- Bi(NO3)3 in No. 14: r2SCAN+rVV10 monolayer EA 4.82 eV, layer thickness z_max − z_min from atomic coordinates 9.60 angstrom, d_interlayer (bulk) 10.89 angstrom, shortest interlayer contact 2.93 angstrom
- Co2MnO6 in Cmce: r2SCAN+U+rVV10 monolayer EA 7.05 eV, M_tot (monolayer) 3 μB per formula unit, layer thickness z_max − z_min from atomic coordinates 1.88 angstrom, d_interlayer (bulk) 4.44 angstrom, shortest interlayer contact 2.92 angstrom